Within optB88-vdW//rev-vdW-DF2, an adsorbed layer of CH₂CHCH₂ on Si-terminated NiSi₂(111) (1.15 nm² cell) (remark: not checked against measurements; the surface itself rearranges; a forced packing, past saturation) is found to have an average formation energy per adsorbate with respect to CH₄ and H₂ gases, 8.7 adsorbates/nm² of 3.18 eV and an average formation energy per adsorbate with respect to CH₄ and H₂ gases, 9.5 adsorbates/nm² of 3.61 eV.